Computed values

The reaction O-H* + Mo(NtBu)2(NMe2)2 → O-Mo(NtBu)2(NMe2)* + HNMe2 (with further changes of bonds; Mo(NtBu)2(NMe2)2 = bis(tert-butylimido)bis(dimethylamido)molybdenum) on O-terminated TiN(111) with 1 ML O on the sites of the next N layer and H on 1/3 of the O atoms (1.62 nm² cell) was studied in RPBE//r2SCAN+rVV10 (remark: not checked against measurements; a structure isn't fully relaxed; other bonds change too), where its reaction energy (from the separated reactants to the adsorbed products) equals 0.36 eV and its desorption energy of the gaseous product equals -0.60 eV.
Tetraisopropoxohafnium adsorbed on a full inhibitor layer of bis(dimethylamino)dimethylsilane (bound by SiMe2(NMe2)2 + H* → SiC4H12N* + C2H7N; 1.7 per nm²) on a-HfO₂ (6.7 OH/nm²) (1.19 nm² cell) was studied in optB88-vdW//r2SCAN+rVV10 (remark: not checked against measurements; crowded by its periodic images; one patch of a glass that a learned potential made), where its molecular adsorption energy (negative if bound) equals -1.40 eV.
The reaction RuCp2 → Ru(C5H5)* + C5H5* (opening one of the surface's Si-O bonds; RuCp2 = bis(cyclopentadienyl)ruthenium) on dehydrated a-SiO₂ (1.4 free OH nm⁻², strained and exposed Si) (1.45 nm² cell, gas at 10 Pa) was studied in transition-state theory on optB88-vdW//r2SCAN+rVV10 (remark: r2SCAN+rVV10 missed its lab check on sticking probabilities; an unconfirmed saddle; one patch of a glass that a learned potential made; the slab has a lower form; with estimated vibrations), where its Arrhenius activation energy of the reaction from the adsorbed state (250 °C) equals 0.90 eV, its log10 of the rate constant of the reaction from the adsorbed state in s⁻¹ (250 °C) equals 3.4, its log10 of the reverse rate constant in s⁻¹ (250 °C) equals 9.6 and its log10 of the forward rate per site in s⁻¹, ignoring the reverse reaction (250 °C) equals -0.8.